formula & system & theory & remark & O 1s BE (vs. E$_{vac}$ of the adsorbate-free surface, one-point calibration to experiment) [eV] & O 1s binding energy shift relative to the substrate peak [eV] \\
\hline
HfO$_2$(001) (monoclinic, fluorinated, bridging F: 7.6 nm⁻²) & surface O atom (bonded to 2 Hf, and to Si of the adsorbate; 0.1 Å below the adsorbate-free surface's top heavy atom) beside reacted SiF4 (split into F3Si (on Hf and O) and F (on Hf)), adsorbed at a surface density of 0.95 × 10¹⁴ per cm² & HSE06 ΔSCF on r2SCAN+rVV10 geometries & its lab check passed, but had no case like this; one of several forms of this termination; the surface is metastable, as it has a lower form; other products may be lower & 538.19 & 1.71 \\